Simulation summary

formula  space group  case  functional  remark  result
gaseous CF2Cl2  -  name: dichlorodifluoromethane  r²SCAN-D4//ωB97X-D3(BJ)  not checked against measurements  adiabatic electron affinity (anion strongly elongated) 0.91 eV; negative-ion vertical detachment energy (ion considerably stretched) 2.96 eV
amorphous SiO2 with 4.1 OH groups/nm²  -  C atom (in a molecule with no bond to the surface; bonded to 3 H and C) of intact adsorbed acetic acid, θ = 0.69 nm⁻²  HSE06 ΔSCF on r²SCAN+rVV10 geometries  not checked against measurements; one small patch, and a learned potential made the glass; the surface is metastable, as it has a lower form  C 1s BE shift (reference: C attached to C and 3 H in AcOH vapor) -0.42 eV
AgTe3  Im-3m  r2SCAN structure  r²SCAN + spin-orbit coupling  without dispersion, so weakly bound layers or chains may lie too far apart; the lattice has imaginary phonons at 295 K in one or more functionals  ballistic conductance per unit area across the (001) plane 0.411 ×10¹⁵ S/m²; ballistic conductance per unit area across the (110) plane 0.502 ×10¹⁵ S/m²; ballistic conductance per unit area across the (111) plane 0.555 ×10¹⁵ S/m²
HfO2 (polar orthorhombic, Pca2_1) co-doped with Y on 12.5% and Si on 6.25% of cation sites, with charge-compensating vacancies on 3.12% of the O sublattice  -  fully relaxed, one Hf26Y4Si2O62 special quasirandom structure (SQS), single-domain, x_1 along the long axis and x_3 along P, with P referenced to fluorite  DFT (PBEsol)  not checked against measurements; the polar phase is strongly distorted  elastic tensor component C11 236 GPa; elastic tensor component C22 334 GPa; elastic tensor component C33 319 GPa; elastic tensor component C23 98 GPa; elastic tensor component C13 68 GPa; elastic tensor component C12 85 GPa
a single Rh adatom at a B step (with a triangular microfacet) of Rh(111)  -  -  transition-state theory on r²SCAN+rVV10 with PBEsol's prefactor  this method missed its lab check on barriers; the slab's magnetism may be an artefact; the prefactor is assumed, and may be tenfold off  interlayer mass-transport rate per path, exchange mechanism, downward, at 25 °C 2.2e+08 s⁻¹; interlayer mass-transport rate per path, exchange mechanism, downward, at 100 °C 1.4e+09 s⁻¹; interlayer mass-transport rate per path, exchange mechanism, downward, at 250 °C 1.2e+10 s⁻¹; interlayer mass-transport rate per path, exchange mechanism, downward, at 400 °C 3.7e+10 s⁻¹
AlH2(acac)/Mo(110)  -  acac: acetylacetonate  detailed balance with unit sticking on optB88-vdW//rev-vdW-DF2  the same calculation in rev-vdW-DF2 missed its lab check on binding energies; some starts fell apart, so it may be short-lived  log10 k_des(200 °C) in s⁻¹ -16.7; log10 k_des(300 °C) in s⁻¹ -10.3; log10 k_des(400 °C) in s⁻¹ -5.9
WSi2  I4/mmm, No. 139  isolated [110] nanowire with a diameter of 0.82 nm, made, 18 atoms/cell, cell formula W6Si12, 300 K, I ∥ wire axis  r2SCAN meta-GGA  not checked against measurements; partly reconstructed from the ideal cut  conductance in the ballistic limit 4.11 G₀; specific ballistic conductance Gb/A 0.599 ×10¹⁵ S/m²; specific ballistic conductance (G/A) divided by its bulk value 4.57; CRTA conductivity divided by the bulk value at identical τ 2.67
gas-phase silyl group transfer between GeCl4 and SiH4 producing GeCl3SiH3 and HCl  -  -  transition-state theory with Eckart tunneling on ωB97M-V//ωB97X-D3(BJ)  not checked against measurements  log₁₀ of the second-order rate constant (cm³ molecule⁻¹ s⁻¹) in the infinite-pressure limit at 100 °C -46.7; log₁₀ of the second-order rate constant (cm³ molecule⁻¹ s⁻¹) in the infinite-pressure limit at 200 °C -39.5; log₁₀ of the second-order rate constant (cm³ molecule⁻¹ s⁻¹) in the infinite-pressure limit at 300 °C -34.7; log₁₀ of the second-order rate constant (cm³ molecule⁻¹ s⁻¹) in the infinite-pressure limit at 400 °C -31.3